Cr2GeO6 in P4_2/mnm; r2SCAN; bulk modulus 257 GPa
Na16Pt7TiH16F64 in C2/m; r2SCAN; mass density 4.23 g/cm³; decomposition energy ΔEd (compound minus competing phases) 0 meV per atom; cohesive energy 3.71 eV per atom
Ag18Bi5WSe18 in P1; r2SCAN+rVV10; largest site-resolved magnetic moment 0.69 μB; magnetisation μ0M 0.01 T
LiCuFeO4 in Imma; r2SCAN; net magnetization 0.00 μB per atom
ZrPtAl in P-62m; r2SCAN; shear modulus μ 53 GPa; Young's modulus 145 GPa
Cu2SnSe2S in Cc; HSE06; computed minimum vertical gap between the valence and conduction bands 0.28 eV; computed Eg^SOC 0.24 eV
Ga2SiTe in I-42d; HSEsol; formation energy -0.19 eV per atom
Fe6Ga in R-3m, (10-10) slab; r2SCAN; surface energy σ 2.40 J/m2
CaY2S4 in Pnma; HSE06; computed minimum vertical gap between the valence and conduction bands 2.42 eV
Co4Ir5 in Immm; r2SCAN; mass density 17.15 g/cm³; decomposition energy ΔEd (compound minus competing phases) 71 meV per atom; cohesive energy 5.99 eV per atom; DOS(EF) 1.04 per eV per atom
PdGe2 in Pnnm; r2SCAN; net magnetization 0.00 μB per atom
CsNd2CuSe4 in Cmcm, (130) slab; r2SCAN; surface energy σ 0.37 J/m2